Crystal  Space group  System  Functional  Remark  Result
Zr5Co2Ga  I4/mcm  -  HSE06  -  N(E) within ~0.4 eV of E_F 0.643 states/eV per atom
tetragonal Ca6MgGa  I4/mmm  -  HSE06  -  N(E) within ~0.4 eV of E_F 0.634 states/eV per atom
trigonal Ru7Ir5  P3m1  point defect Pd_Ru (site 3 of 7), Pd doping level: 14.3%  LDA  -  N(E) within ~0.4 eV of E_F 0.930 states/eV per atom
beta-ZrSi  Cmcm  -  vdW-DF3-opt1  -  N(E) within ~0.4 eV of E_F 0.348 states/eV per atom
Ca3ZnIn4N4  I4mm  -  PBEsol  doubtful  N(E) within ~0.4 eV of E_F 0.121 states/eV per atom
Sc3RhCu2  P-3m1  -  vdW-DF3-opt2  -  N(E) within ~0.4 eV of E_F 0.719 states/eV per atom
rhombohedral Sn3Ge11  R3m  point defect In_Sn (site 2 of 3), substituted fraction x = 1/9  rSCAN  -  N(E) within ~0.4 eV of E_F 0.097 states/eV per atom
rhombohedral Hf2Ta3V2C7  R3m  -  HSE06  -  N(E) within ~0.4 eV of E_F 0.256 states/eV per atom
hexagonal Ta4AuSiC2  P-6m2  point defect Cu_Au, substituted fraction x = 1/4  r²SCAN+SOC  -  N(E) within ~0.4 eV of E_F 0.407 states/eV per atom
tetragonal ScPt9Sn2  P4/mmm  neutral point defect V_Pt (site 3 of 4), 24-atom supercell  PBEsol  -  N(E) within ~0.4 eV of E_F 0.490 states/eV per atom
tetragonal Pt2Pd9Cu  P4/mmm  neutral point defect Cu_Pt, 48-atom supercell  r2SCAN  -  N(E) within ~0.4 eV of E_F 1.429 states/eV per atom
triclinic Ge2SbSe3  P-1  neutral point defect Sb_i, 36-atom supercell  LDA  -  N(E) within ~0.4 eV of E_F 0.199 states/eV per atom
Sr2Au4ZnGe3  P-4m2  neutral Au vacancy (site 3 of 3), 30-atom cell  HSE06  -  N(E) within ~0.4 eV of E_F 0.329 states/eV per atom
monoclinic Pt2SSe2Te  Cm  point defect Sb_Te (site 2 of 2), Sb doping level: 16.7%  MS0  -  N(E) within ~0.4 eV of E_F 0.180 states/eV per atom
orthorhombic CuSbSnS4  Imma  -  HSE12s+SOC  doubtful: the average over energy may be far from the value at the Fermi level itself, and can even change the other way  N(E) within ~0.4 eV of E_F 0.113 states/eV per atom
Zr4NiGa  I422  neutral Ga-on-Ni antisite, 24-atom cell  r2SCAN  -  N(E) within ~0.4 eV of E_F 1.066 states/eV per atom
hexagonal V2Fe3Ge  P63/mmc  neutral point defect Vac_Fe, 36-atom supercell  BEEF-vdW  doubtful  N(E) within ~0.4 eV of E_F 1.115 states/eV per atom; spin polarization near E_F 10.90 %; net spin magnetisation per cell 26.45 μB; largest local magnetic moment (spin contribution) 1.999 μB
MnCo4Ni2  Cm  -  MGGAC  -  N(E) within ~0.4 eV of E_F 0.887 states/eV per atom; spin polarization near E_F -61.07 %; largest local magnetic moment (spin contribution) 3.139 μB
cubic LaYGaAl  F-43m  point defect Ge_Al, substituted fraction x = 1/16  HISS  -  N(E) within ~0.4 eV of E_F 0.323 states/eV per atom
TaRu5Al4  P4/mmm  Cu substituting for Ru (next to 4 Al, 6 Ru and 4 Ta), 1 in 20  PBEsol  -  N(E) within ~0.4 eV of E_F 0.557 states/eV per atom
monoclinic Sr3Au2Rh2Ge4  C2/m  point defect Ir_Rh, substituted fraction x = 1/6  PBEsol  -  N(E) within ~0.4 eV of E_F 0.443 states/eV per atom
monoclinic V11Ru  C2/m  point defect Fe_V (site 3 of 5), substituted fraction x = 1/22  r2SCAN  -  N(E) within ~0.4 eV of E_F 1.120 states/eV per atom
monoclinic Li2BaCd2Ge2  C2/m  -  PBEsol  -  N(E) within ~0.4 eV of E_F 0.268 states/eV per atom
L12 FePd3  Pm-3m  Be substituting for Pd, 1 in 24  HSE06  -  N(E) within ~0.4 eV of E_F 0.333 states/eV per atom; spin polarization near E_F -21.03 %; net spin magnetisation per cell 36.19 μB; largest local magnetic moment (spin contribution) 3.877 μB